Calculated properties

Calculations on Ru₂SeS₃ (No. 148) with r2SCAN+rVV10 yield a magnetic moment of 0.0 μB per atom.